DFT results

## intermetallic Ru₃Co₄ (C2/m), (100) facet, film thickness 8.2 Å
r2SCAN meta-GGA results
work function φ: 4.83 eV

## C11b MoSi₂, (001) facet, film thickness 7.8 Å
DFT-LDA results
work function φ: 4.65 eV
measured: MoSi2 (I4/mmm): work function 4.5 eV

## intermetallic MnCoPd₂ (Pmmm), (110) facet, film thickness 4.4 Å
revPBE results
work function φ: 4.55 eV

## Re2SiGe (P21), (100) surface, 4.8 Å film
GGA-PBE results
work function φ: 4.80 eV

## Sn₂STe (R3̄m), (112̄0) facet, film thickness 6.4 Å
GGA-PBEsol results
work function φ: 4.34 eV

## TaNbC2 (P4/mmm), (110) surface, 6.7 Å film
RPBE results
work function φ: 3.18 eV

## CaSi₂ (calcium silicide), (112̄0)-oriented film, ca. 8 Å thick
GGA-PBE results
work function φ: 3.80 eV

## NbNiSi (niobium nickel silicide) (F4̄3m), (110) facet, film thickness 9.9 Å
optB88-vdW results
work function φ: 4.43 eV

## Hf₅NbC₆ (hafnium niobium carbide) (C2/m), (010) facet, film thickness 4.9 Å
PW91 results
work function φ: 3.10 eV

## Nb₂WCN₂ (P3m1), (112̄0) facet, film thickness 4.4 Å
GGA-PBE results
work function φ: 3.99 eV

## intermetallic NiFe, (001)-oriented film, ~8 Å thick ({311} of the parent cubic lattice), outermost Fe replaced by Mn
r2SCAN meta-GGA results
work function φ: 3.89 eV

## PtNiGeSi (Pmc21), (010) surface, 17.7 Å film
GGA-PBEsol results
work function φ: 4.77 eV

## intermetallic NiCuAl (I4mm), (110) facet, film thickness 10.3 Å
r2SCAN meta-GGA results
work function φ: 4.88 eV

## rutile VO2 (P42/mnm), (100) surface, 9.2 Å film
GGA-PBE results
work function φ: 5.79 eV
measured: VO2 (P21/c): work function 4.81 eV

## ZnIn₂S₄ (zinc indium sulfide) (P6₃mc), 2D slab, 2L
r2SCAN+D3(BJ)-ATM results
remark: doubtful
work function φ: 7.06 eV

## palladosilicide (Pd₂Si), (101̄0) facet, film thickness 11.1 Å
GGA-PBEsol results
work function φ: 4.73 eV
measured: Pd2Si (P-62m): work function 5.1 eV (approximate mid-value of reported values)